We ran hybrid DFT (HSE06) on a (101) surface slab of Nb2Ta5 (~10 Å thick ({710} of the parent cubic lattice)) and found that its density of states within about 0.2 eV of the Fermi level is 0.785 states/eV per atom.